crystal & space group & system & theory & remark & result \\
\hline
cubic Al3 V2 & P4132 & - & hybrid DFT (HSE06) & - & electronic density of states near the Fermi level (within about 0.4 eV) 0.474 states/eV per atom \\
monoclinic Pt4 Y5 & C2/m & - & DFT-PBEsol & - & ΔEf -1.07 eV per atom \\
Sc2InAl2N5 & I4mm & Ti substituting for Sc (site 2 of 2), 1 in 10 & DFT (LDA) & doubtful & total magnetic moment per cell 0.333 Bohr magnetons; maximum site-projected spin moment 0.115 Bohr magnetons \\
orthorhombic Ge1 In3 Sr2 Zn4 & C222 & In-site Pb (Pb_In) (4-fold site), 1 in 9 & DFT (r2SCAN) & - & energy of substitution 0.20 eV \\
(11-20) trigonal Mo2 Ti1 surface & P-3m1 & 8.8 Å film & DFT (LDA) & - & E_vac − EF 4.80 eV \\
cubic Ni1 Pd1 Sn1 Ti1 & F-43m & neutral Ni on the Pd site (Ni_Pd), 32-atom cell & HISS & - & electronic density of states near the Fermi level (within about 0.4 eV) 0.384 states/eV per atom \\
monoclinic Ag1 Ni3 Sn3 & Cm & - & DFT (r2SCAN) & - & unit cell dimension a 12.13 Å; unit-cell parameter b 4.110 Å; lattice constant c 5.063 Å; mass density 8.848 g cm⁻³; mean nearest-neighbour (NN) spacing 2.562 Å; β angle of the conventional unit cell 107.8 deg \\
NbFe2In & Fm-3m & - & DFT-PBEsol & - & bulk modulus B 213 GPa \\
trigonal ordered PtS0.2Se1.8 & P3m1 & neutral Se vacancy (V_Se) (site 7 of 9), 45-atom cell & optB88-vdW & - & electronic density of states near the Fermi level (within about 0.4 eV) 0.264 states/eV per atom \\
monoclinic Ba1 Cu1 Sb1 Se3 & P21/m & - & MACE-MPA-0 (machine-learned potential) & - & bulk modulus B 32 GPa \\
monoclinic ordered NbWS1.5Se2.5 & Pm & Se-site As (As_Se) (site 1 of 5), 1 in 10 & DFT (r2SCAN) & - & electronic density of states near the Fermi level (within about 0.4 eV) 0.427 states/eV per atom \\
tetragonal Co2 Ge1 V1 & I4/mmm & - & DFT-PBEsol & - & elastic stiffness constant C13 211.3 GPa; elastic stiffness constant C33 249.6 GPa; elastic stiffness constant C44 128.7 GPa; maximum site-projected spin moment 1.010 Bohr magnetons; Poisson's ratio (Hill) 0.372; polycrystalline longitudinal elastic wave velocity vl 5.931 km/s \\
orthorhombic Ir1 O5 W1 & Amm2 & neutral O vacancy (V_O) (next to 1 Ir and 1 W), 28-atom cell & DFT-PBEsol & - & electronic density of states near the Fermi level (within about 0.4 eV) 0.308 states/eV per atom \\
In3B3P5As & P3m1 & Cd substituting for In (site 2 of 3), 1 in 9 & DFT (LDA) & doubtful: it includes the strain energy of another functional's geometry & energy of substitution -0.06 eV \\
(010) orthorhombic Cu1 Sb1 Se1 surface & Pnma & 10.2 Å film & DFT (r2SCAN) & - & specific surface energy 0.41 J/m2 \\
monoclinic Cd4 Fe1 O1 Se2 Te2 & C2 & - & TPSS & - & maximum site-projected spin moment 3.259 Bohr magnetons \\